intermetallic TiCu4Al3 in P4/mmm by HSE → compression modulus 125 GPa
NbZnLaSrO6 in P1 by r²SCAN (remark: doubtful) → compression modulus 155 GPa
K4PdPtS4 in Cm by HSE → compression modulus 37 GPa
intermetallic ScNb2Mn3 in P4/mmm by PET-OMat-S (machine-learned potential) → compression modulus 147 GPa
InAl5N4P2 in R3 by GGA-PBEsol → compression modulus 112 GPa
zirconium tantalum aluminum carbide (ZrTa2AlC2) in P6_3mc by GGA-PBEsol → compression modulus 198 GPa
intermetallic Hf2ZrIn in P4/mmm by HISS → compression modulus 102 GPa
intermetallic Y4Au3Li in P4/mmm by PET-MAD-S 1.6 (machine-learned potential) → compression modulus 64 GPa
Ni6Zn2C in Fm-3m by HSE → compression modulus 193 GPa
intermetallic HfNbFe in Imma by HSE → compression modulus 180 GPa
intermetallic V8Cr3W in C2/m by MACE-MPA-0 (machine-learned potential) → compression modulus 228 GPa
LaNi2Ga in R-3m by PET-OMat-S (machine-learned potential) → compression modulus 81 GPa
barium strontium platinum oxide (BaSrPt2O6) in Amm2 by MACE-MPA-0 (machine-learned potential) → compression modulus 123 GPa
hafnium molybdenum titanium nitride (HfMo2TiN2) in Pm by GGA-PBEsol → compression modulus 262 GPa
thallium bismuth selenide (Tl3BiSe4) in I4/mmm by LDA → compression modulus 54 GPa
titanium aluminum carbide (TiAlC2) in P4/mmm by GGA-PBEsol → compression modulus 226 GPa